HSE06 on r2SCAN+rVV10 geometries predicts that Al/Ta co-substituted anatase TiO2 with 1 Al and 1 Ta on the Ti sublattice per 8 f.u. (lowest-energy configuration found, relaxed to zero stress, space group P-42m) (remark: not checked against measurements) has a calculated band gap of 3.69 eV. r2SCAN+rVV10 gives perovskite SrTiO3 with 1 Hf for Ti in 4 formula units ((111) film at +2% biaxial strain, space group P1) (remark: not checked against measurements; for one orientation of the dopants) a calculated band gap of 2.86 eV. optB86b-vdW predicts that a parallel bilayer of InSe in AbbA BccB stacking (under a vertical pressure of 2 GPa, sites lettered from the bottom, anions in capitals) (remark: not checked against measurements) has a calculated band gap of 0.91 eV. HSE06 on r2SCAN+rVV10 geometries gives wurtzite AlN co-doped with Zn (8.33% of cation sites) and Ti (8.33% of cation sites) (fully relaxed, single Al40Zn4Ti4N48 SQS) (remark: this method missed its lab check) a calculated band gap (counting any defect levels) of 2.98 eV. r2SCAN+rVV10 predicts that the 180° domain wall on (31-40) in wurtzite InN (an IDB* with a kink every 3½ cells, whose step moves those kinks, at -2% biaxial strain across the polar axis) (remark: not checked against measurements; one structure has almost no gap; small changes of the gap are unreliable) has a calculated band gap (of a single domain, on the supercell's k-mesh) of 0.02 eV, a calculated band gap (with the walls, on the supercell's k-mesh) of 0.06 eV, an upward shift of the valence band top from its single-domain position of 0.01 eV and a conduction band minimum relative to that of a single domain of 0.05 eV. r2SCAN+rVV10 predicts that the head-to-tail 90° (101) wall in oIII-phase (Pca21) HfO2 (a twin that exchanges a and c, by the operation (c,b,a)) (remark: not checked against measurements) has a calculated band gap (of a single domain, on the supercell's k-mesh) of 4.94 eV, a calculated band gap (with the walls, on the supercell's k-mesh) of 4.82 eV, an upward shift of the valence band top from its single-domain position of 0.03 eV, a conduction band minimum relative to that of a single domain of -0.09 eV and a size of the potential step across the wall of 0.18 eV. HSE06 on r2SCAN+rVV10 geometries gives Ba/F co-substituted anatase TiO2 with 1 Ba on the Ti sublattice and 2 F on the O sublattice per 16 f.u. (lowest-energy configuration found, relaxed to zero stress, space group P-4m2) (remark: not checked against measurements) a calculated band gap of 3.64 eV. HSE06 on r2SCAN+rVV10 geometries gives zirconium-doped wurtzite Al0.75Sc0.25N (6.25% of the cation sites) with 2.08% compensating cation vacancies ((0001) growth plane, +3% biaxial strain, disorder represented by a single quasi-random Al32Sc12Zr3N48 supercell) (remark: this method missed its lab check) a calculated band gap (counting any defect levels) of 3.53 eV. DFT-LDA predicts that tetragonal (P42/nmc) HfO2 with Al on 3.12% of the cation sites and F on 1.56% of the anion sites (stress-free, one quasi-random Hf31AlO63F cell) (remark: not checked against measurements) has a calculated band gap (counting any defect levels) of 4.46 eV. hybrid DFT (HSE06) predicts that wurtzite GaN with Mg on 8.33% of the cation sites and Sn on 8.33% of the cation sites (stress-free, one quasi-random Ga40Mg4Sn4N48 cell) (remark: this method missed its lab check) has a calculated band gap (counting any defect levels) of 2.52 eV. HSE06 on r2SCAN+rVV10 geometries predicts that wurtzite Al0.67Sc0.33N doped with 16.7% Ga on the cation sites ((0001) growth plane, +2% biaxial strain, disorder represented by a single quasi-random Al24Sc16Ga8N48 supercell) (remark: this method missed its lab check) has a calculated band gap (counting any defect levels) of 4.08 eV. hybrid DFT (HSE06) gives wurtzite GaN doped with 25% Sc on the cation sites, with the dopants aligned in continuous columns along the c axis (σ = 0, Ga36Sc12N48 supercell) (remark: this method missed its lab check) a calculated band gap (counting any defect levels) of 3.65 eV. HSE06 on r2SCAN+rVV10 geometries gives tetragonal (P42/nmc) ZrO2 with Gd on 6.25% of the cation sites and compensating vacancies on 1.56% of the O sites (clamped to the polar phase's (111) plane at -1% biaxial strain, in its own lowest orientation, one quasi-random Zr30Gd2O63 cell) (remark: not checked against measurements; 4f levels left out) a calculated band gap (counting any defect levels) of 5.65 eV. hybrid DFT (HSE06) gives wurtzite AlN with Ge on 12.5% of the cation sites and compensating vacancies on 4.17% of the cation sites (stress-free, one quasi-random Al40Ge6N48 cell) (remark: this method missed its lab check) a calculated band gap (counting any defect levels) of 3.66 eV. HSE06 on r2SCAN+rVV10 geometries gives wurtzite ZnO doped with 33.3% Cd on the cation sites (fully relaxed, single Zn32Cd16O48 SQS) (remark: this method missed its lab check) a calculated band gap (counting any defect levels) of 1.85 eV. HSE06 on r2SCAN+rVV10 geometries predicts that ZrO2 (polar orthorhombic, No. 29) doped with Ta on 12.5% of cation sites and N on 6.25% of anion sites (zero external stress, one special quasi-random Zr28Ta4O60N4 cell, domain-wall-free switching with interchange of the spacer and polar layers) (remark: the band's highest image may be no saddle; another path to the same state is lower) has a calculated band gap (at the transition state) of 4.85 eV.